DFT results

Q: What does HSE06 give for Ba4As9P3 (space group P1, no. 1)?
A: The average distance d_avg from As to the 2 nearest atoms is 2.386 angstrom.

Q: What does HSE06 give for BaAs3 (space group P21/c, no. 14)?
A: The average distance d_avg from As to the 2 nearest atoms is 2.431 angstrom.

Q: What does r2SCAN give for Cs2SiAsP (space group Ima2, no. 46)?
A: The average distance d_avg from As to the 2 nearest atoms is 2.389 angstrom.

Q: What does r2SCAN give for In2Ba3As4 (space group C2/c, no. 15)?
A: The average distance d_avg from As to the 2 nearest atoms is 2.697 angstrom.

Task: estimate the r2SCAN result for Al2Sr3As4 (space group C2/c, no. 15).
Answer: average distance d_avg from As to the 2 nearest atoms 2.496 angstrom